Calculated properties

With DFT-HSE06, we obtain for TaRuPt4 (space group F-43m) (at the lattice parameters of TaRuNi4) a lowest optical phonon at the zone centre (negative if imaginary) of -117.5 cm⁻¹.